Calculations on a carbon dangling bond (three silicon neighbors) with added sulfur near the interface between SiO2 and the polar faces of 4H-SiC (1.0 Å deep in 4H-SiC, interface 2, C-face (000-1) 4H-SiC/SiO2) with r2SCAN meta-GGA (remark: one site in one model; shallow levels aren't counted; a lower structure may be missing) yield an equilibrium defect charge at E_F − E_V = 0, referenced to the 4H-SiC valence band of 1 e and a stable charge state for E_F at the 4H-SiC conduction band minimum of -1 e.
With rev-vdW-DF2, we obtain for Al(CH3)ClI on the θ-CuAl2(101) surface terminated by Al and Cu a shortest Al–Cu bond length between adsorbate and surface of 2.37 angstrom, a shortest Al(adsorbate)–Al(surface) bond length of 3.11 angstrom, a shortest Cl–Al bond length between adsorbate and surface of 2.33 angstrom, a shortest I–Al bond length between adsorbate and surface of 2.96 angstrom, a d(Al–C) in the adsorbate of 1.96 angstrom and a d(C–H) in the adsorbate of 1.10 angstrom.
Calculations on the reaction Al(EtCp)Cl* → AlCl* + (EtCp)* on Al-terminated Ni2Al3(10-11) with optB88-vdW//rev-vdW-DF2 (remark: this method puts whole depositions too far uphill) yield a Δ_rE for separately adsorbed species of -0.68 eV.
With r2SCAN meta-GGA, we obtain for an O atom (bonded to 3 Ga at 1.82 to 1.91 Å) in non-crystalline In-Ga oxide of metal composition In:Ga = 1:5 (melt-quench model no. 7, without defects) (remark: such values missed their lab check; a learned potential made the glass) an electric quadrupole coupling constant C_Q of the O-17 nucleus of 4.72 MHz and an electric field gradient asymmetry parameter of 0.62.
With RPBE//rev-vdW-DF2, we obtain for the reaction SiH3N(CH3)2* → SiH2N(CH3)2* + H* on Si-terminated PtSi(011) (axes b < a < c) precovered with 3.8 CH2CHCH2 per nm² (surface cell area 1.58 nm²) (remark: it binds differently on the clean surface) a ΔE_TS relative to the clean surface (gas-phase reference for both) of 1.43 eV.
Calculations on an O atom (bonded to 4 In; 3.22 Å from the defect) at an O vacancy holding two H (charge +2; as one H on metal and a hydroxyl; the missing O was bonded to 3 In; nearest metals In at 2.2 Å, In at 2.3 Å, In at 2.4 Å, In at 3.2 Å and In at 3.2 Å) in In2O3 with an amorphous structure with r2SCAN meta-GGA (remark: not checked against measurements; a learned potential made the glass; without the cell's charged background, about 0.2 eV higher per unit of positive charge; with the core hole its sign may differ) yield an O 1s XPS binding energy shift (initial-state approximation) referenced to the mean of all O sites in the defect-free film of 0.31 eV and an initial-state O 1s core-level shift (CLS) from the same atom's binding energy in the pristine structure of 0.17 eV.
Calculations on a Zn atom (bonded to 4 O; 2.94 Å from the defect) at an O vacancy holding two H (charge 0; as two H on metals; the missing O was bonded to 1 In and 2 Zn; nearest metals Zn at 2.0 Å, In at 2.1 Å, Zn at 2.3 Å, In at 3.4 Å and In at 3.4 Å) in non-crystalline In-Zn oxide of metal composition In:Zn = 2:1 with r2SCAN meta-GGA (remark: such values missed their lab check; a learned potential made the glass) yield a QCC C_Q for Zn-67 of 16.2 MHz and an electric field gradient asymmetry parameter of 0.35.
Calculations on an ordered monolayer of the alkene C6H12 (C-H* + R-CH=CH2 → C-CH2CH2R*, R = butyl) on H-covered diamond(111) with one H per top C site (grafting density 3.65 molecules/nm², 1 per simulation cell) with rev-vdW-DF2 (remark: this kind of calculation missed its lab check; such tilts were far too large) yield a tail-group tilt (from surface normal) of 62 °.
Calculations on F on O's site in amorphous In-Ga-Zn oxide (In:Ga:Zn = 2:2:1) (at an O site originally bonded to In at 2.10 Å, In at 2.11 Å, In at 2.16 Å, In at 2.65 Å) with DD-PBE0 (remark: a learned potential made the glass; not checked against measurements; one site in one model; one of its charges may have a lower form; includes a lasting rearrangement of the glass) yield a (1-/1+) defect level below the bottom of the conduction band of 0.01 eV.
Calculations on the reaction Ta-O + H2S → Ta-SH + H-O of one molecule with one Ta-O bond in amorphous-phase Ta2O5 (one bond selected for low E_TS, r = 2.01 Å, CN(attacked Ta) = 5 O, CN(leaving O) = 3 Ta, θ(Ta–O–Ta) = 100° and 141° relative to the bond) with r2SCAN on r2SCAN+rVV10 geometries (remark: the same calculation in r2SCAN+rVV10 missed its lab check on reaction energies; a learned potential made the glass; the search is unsure in glasses with a metal; the attacked bond doesn't fully break; the product is barely a minimum) yield a ΔE_r with respect to the isolated gas molecule and the empty glass host (exothermic if < 0) of 1.14 eV.
Calculations on a Zn atom (bonded to 4 O; 3.77 Å from the defect) at an O vacancy with one H 2.7 Å away (charge -1; as H on metal; the missing O was bonded to 4 Zn; the metals nearest to the vacant site are Zn at 1.6 Å, Zn at 1.7 Å, Zn at 1.7 Å, Zn at 2.8 Å and Zn at 3.1 Å) in non-crystalline In-Zn oxide of metal composition In:Zn = 1:5 with LAK on r2SCAN geometries (remark: such values missed their lab check; a learned potential made the glass; metals trap two of the electrons, and in HSE06 such forms are almost never as stable as charge +1) yield a QCC C_Q for Zn-67 of 22.2 MHz.
Calculations on interstitial Rh in monoclinic HfO2 (P21/c) (charge +2, spin 1/2, about Ci symmetry, nucleus: O with 3 Hf at 2.04 to 2.12 Å, 4.99 Å from the atom with the most spin, mean of 2 alike) with HSE06 hybrid DFT yield a ¹⁷O isotropic hyperfine coupling constant of -0.93 MHz, a ¹⁷O anisotropic HFCC A_aniso (A∥ = A_iso + 2A_aniso) of -0.59 MHz, a C_Q(¹⁷O) of -0.79 MHz, an asymmetry parameter η of 0.82, a N↑ − N↓ in the atom's Voronoi cell of 0.003 electrons and a N_p↑ − N_p↓ in the atom's PAW sphere of 0.002 electrons.